With GGA-PBEsol, we obtain for Ti4NiPd (P4/mmm) a single-crystal elastic constant C33 of 185.1 GPa, a single-crystal elastic constant C44 of 87.24 GPa, a Hill-averaged Poisson ratio of 0.319, a longitudinal wave velocity of the polycrystalline aggregate of 6.008 km/s, a v_t (polycrystal) of 3.096 km/s and a θ_D^el of 420.1 K.
With HSE, we obtain for Sc2Te (I4/mmm) a single-crystal elastic constant C33 of 136.1 GPa, a single-crystal elastic constant C44 of 38.23 GPa, a Hill-averaged Poisson ratio of 0.299, a longitudinal wave velocity of the polycrystalline aggregate of 4.825 km/s, a v_t (polycrystal) of 2.582 km/s and a θ_D^el of 304.2 K.
Calculations on YCuOTe (P4/nmm) with HSE yield a single-crystal elastic constant C33 of 107.8 GPa, a single-crystal elastic constant C44 of 25.30 GPa, a Hill-averaged Poisson ratio of 0.301, a longitudinal wave velocity of the polycrystalline aggregate of 4.402 km/s, a v_t (polycrystal) of 2.350 km/s and a θ_D^el of 294.6 K.
Calculations on In3PAs2 (I4/mmm) with GGA-PBEsol yield a single-crystal elastic constant C33 of 162.1 GPa, a single-crystal elastic constant C44 of 20.42 GPa, a Hill-averaged Poisson ratio of 0.306, a longitudinal wave velocity of the polycrystalline aggregate of 4.252 km/s, a v_t (polycrystal) of 2.247 km/s and a θ_D^el of 267.5 K.